Task: estimate the DFT-r2SCAN result for ZnMnZr2 [P4/mmm].
Answer: L* value 76, CIE a* 3, b* 1 and CIELAB chroma C* 3

Q: What does DFT-r2SCAN give for AlCr4S8 [F-43m]?
A: The L* value is 63, the CIE a* is -3, the b* is 0.00 and the CIELAB chroma C* is 3.

Q: What does DFT-r2SCAN give for PtRh2 [Pnma]?
A: The L* value is 92, the CIE a* is 0.00, the b* is 3 and the CIELAB chroma C* is 3.

Q: What does r²SCAN+rVV10 give for B2 yttrium antimonide?
A: The L* value is 68, the CIE a* is -4, the b* is -5 and the CIELAB chroma C* is 6.

Q: What does DFT-r2SCAN give for Bi2AgBa3O9 [P-3m1]?
A: The L* value is 55, the CIE a* is 1, the b* is -2 and the CIELAB chroma C* is 2.

Q: What does DFT-r2SCAN give for Y3Rh9Sn3Ge2 [P-62m]?
A: The L* value is 78, the CIE a* is 1, the b* is 6 and the CIELAB chroma C* is 6.

Q: What does DFT-r2SCAN give for Ni16Hf6Si7 [Fm-3m]?
A: The L* value is 79, the CIE a* is -2, the b* is 4 and the CIELAB chroma C* is 5.

Task: estimate the DFT-r2SCAN result for Zn4MgY [P6/mmm].
Answer: L* value 75, CIE a* 2, b* -7 and CIELAB chroma C* 8

Q: What does DFT-r2SCAN give for YCuIn [P63/mmc]?
A: The L* value is 74, the CIE a* is 5, the b* is 21 and the CIELAB chroma C* is 21.

Q: What does DFT-r2SCAN give for IrFeTiHf [F-43m]?
A: The L* value is 78, the CIE a* is 1, the b* is 3 and the CIELAB chroma C* is 3.

Q: What does DFT-r2SCAN give for PtPd6Ba2Si [C2/m]?
A: The L* value is 78, the CIE a* is 0.00, the b* is 1 and the CIELAB chroma C* is 1.

Q: What does DFT-r2SCAN give for Mg4Al3 [P6/mmm]?
A: The L* value is 95, the CIE a* is -1, the b* is 3 and the CIELAB chroma C* is 3.

Task: estimate the DFT-r2SCAN result for La3Pd2Si3 [Cmcm].
Answer: L* value 72, CIE a* 1, b* 1 and CIELAB chroma C* 2

Task: estimate the DFT-r2SCAN result for AlInAu3Ca [C2/c].
Answer: L* value 87, CIE a* 0.00, b* 2 and CIELAB chroma C* 2

Q: What does DFT-r2SCAN give for GaCuIrMn [F-43m]?
A: The L* value is 77, the CIE a* is 0.00, the b* is -1 and the CIELAB chroma C* is 1.

Q: What does r²SCAN+rVV10 give for Bi2In5 [C2/m]?
A: The L* value is 90, the CIE a* is -1, the b* is -1 and the CIELAB chroma C* is 1.

Q: What does DFT-r2SCAN give for Al5GaRh6 [Cmmm]?
A: The L* value is 72, the CIE a* is 2, the b* is 1 and the CIELAB chroma C* is 2.

Q: What does DFT-r2SCAN give for GaAgNb4C2 [P-6m2]?
A: The L* value is 74, the CIE a* is 1, the b* is -1 and the CIELAB chroma C* is 2.

Q: What does r²SCAN+rVV10 give for IrCa2B [R3m]?
A: The L* value is 67, the CIE a* is 9, the b* is -11 and the CIELAB chroma C* is 14.

Q: What does DFT-r2SCAN give for Al4AuCu3La2 [P-4m2]?
A: The L* value is 77, the CIE a* is -1, the b* is 0.00 and the CIELAB chroma C* is 1.

Task: estimate the DFT-r2SCAN result for CoTaP2 [Pnma].
Answer: L* value 74, CIE a* -1, b* 1 and CIELAB chroma C* 2

Q: What does DFT-r2SCAN give for AlCuAg2 [P4mm]?
A: The L* value is 85, the CIE a* is 2, the b* is 1 and the CIELAB chroma C* is 2.

Task: estimate the DFT-r2SCAN result for Ag4PdCa [F-43m].
Answer: L* value 82, CIE a* 0.00, b* 12 and CIELAB chroma C* 12

Task: estimate the DFT-r2SCAN result for AlZr5 [Cmmm].
Answer: L* value 81, CIE a* 2, b* 2 and CIELAB chroma C* 3